rev-vdW-DF2 gives H loss from N(CH3)2* to give CH3NCH2* and H* on the Al-terminated (110) facet of Al3Ta already carrying 17.2 Al adatoms per nm² (slab cell with a surface area of 1.4 nm²) (remark: not checked against measurements; the surface itself rearranges) a ΔE_rxn (species adsorbed separately) of 0.81 eV.

r²SCAN ΔSCF on r²SCAN+rVV10 geometries gives a Zn atom (in C2H5Zn; bonded to C, and to 3 O of the surface) of the adsorbed product of the step O-H* + ZnEt2 → O-ZnEt* + C2H6 on hydroxylated m-HfO2(001) at a bridging OH coverage of 7.6 nm⁻² (coverage 0.95 × 10¹⁴ cm⁻²) (remark: not checked against measurements; the product may have lower forms) a core-level Zn 2p3/2 binding-energy shift relative to Zn bonded to 2 C in gaseous ZnEt2 of -2.06 eV, an initial-state part of the Zn 2p3/2 shift (relative to Zn bonded to 2 C in gaseous ZnEt2) of -1.07 eV and a final-state (screening) part of the Zn 2p3/2 shift (relative to Zn bonded to 2 C in gaseous ZnEt2) of -0.99 eV.

r²SCAN ΔSCF gives an In atom (neighbours O at 2.13, 2.16, 2.17 and 2.28 Å; H at 1.75 Å; nearest metal Ga at 3.16 Å; 1.75 Å from the defect) at two interstitial H from a split H2 (charge 0; as one H on metal and a hydroxyl; the metals nearest to either H are In at 1.7 Å, Zn at 2.5 Å, Ga at 2.6 Å, In at 2.6 Å and Ga at 3.0 Å) in amorphous In-Ga-Zn oxide (In:Ga:Zn = 2:1:1) (remark: not checked against measurements; a learned potential made the glass; the structure isn't a minimum in HSE06) an In 3d core-level shift (CLS) from the mean In binding energy in the pristine film of -0.12 eV.

HSE06-D3(BJ)//r²SCAN+rVV10 with a ωB97M-V cluster correction gives the etch step (*NH)Si(CH3)3 + HF(g) + H2O(g) → *NH2 + H2O(g) + SiF(CH3)3(g) (HF breaking the last Si-N back bond, with H2O as the proton's relay) on α-cristobalite SiO2(101) slab terminated by 4.9 single Si–OH groups per nm² of surface (A_cell = 1.63 nm²) (remark: r2SCAN+rVV10 missed its lab check on barriers) an activation energy E_a with respect to the adsorbed reactant state of 0.77 eV, an E_TS (relative to separated reactants) of -0.68 eV and a ΔE‡_rev (adsorbed products → TS) of 0.95 eV.

r²SCAN+rVV10//rev-vdW-DF2 gives the reaction NiCp2* → Ni(Cp)* + (Cp)* on Ni/Si-terminated NiSi(111) precovered with 1.3 (Cp) per nm² (1.54 nm² cell) (remark: the same calculation in rev-vdW-DF2 missed its lab check on clean surfaces' barriers; any barrier to entering the layer is left out; the saddle is mainly another motion than the bond's breaking) an energy of the activated complex relative to the reactant in the gas phase of -0.28 eV.

rev-vdW-DF2 gives an isolated Pd adatom on O-terminated TiN(111) (a full O monolayer in place of the next N layer) (remark: the same calculation in r2SCAN+rVV10 missed its lab check on barriers; an idealized termination) an activation energy for adatom hopping along the easiest direction of 0.137 eV.

r²SCAN+rVV10 on rev-vdW-DF2 geometries gives an ordered monolayer of the phosphonic acid C2H7O3P (R-PO(OH)2 → RPO3H* + ½ H2, R = ethyl) on Ni(111) (clean surface) (grafting density 3.85 molecules/nm², 1 per simulation cell) (remark: not checked against measurements; uncertain by about 0.2 μB) a change in spin moment of the ferromagnetic slab upon adsorption of 0.2 μB per molecule.

r²SCAN on HSE06 geometries predicts that a complex of a Ga-for-Hf substitution and an Y-for-Zr substitution in HfZrO4 (space group Pc, #7) (polar orthorhombic phase, Hf and Zr in alternate (001) planes, charge -1, spin 1/2, about C1 symmetry, nucleus: O with 2 Hf at 2.03 to 2.23 Å and 1 Zr at 2.18 Å, 2.51 Å from the atom with the most spin) (remark: this charge is never the stable one; in a test radical the isotropic part was over 25% off the all-electron value) has an isotropic part of the ¹⁷O hyperfine tensor of -27.0 MHz and an anisotropic ¹⁷O hyperfine coupling constant b (A∥ = a + 2b) of -22.7 MHz.